r2SCAN meta-GGA predicts that Cd2KBO3BrCl (space group R3) has a calculated Eg^dir of 3.732 eV.
DFT (PBEsol) gives Al5GaSbAs5 (space group P3m1) (remark: without LO-TO splitting) a highest phonon wavenumber at q = 0 (without LO–TO splitting) of 380 cm⁻¹.
r2SCAN meta-GGA gives CoNiCu10 (space group C2/m) an average nearest-neighbor distance around Ni (CN = 12) of 2.514 Å and an average nearest-neighbor distance around Co (CN = 12) of 2.532 Å.
DFT (PBEsol) predicts that AlCoMn2 (space group F-43m) (ε_biax = -3% in the (110) plane) (remark: doubtful) has a maximum site-projected spin moment of 2.200 μ_B, a strain energy per atom of 29.35 meV/atom and a mean biaxial stress (tension positive) of -14.91 GPa.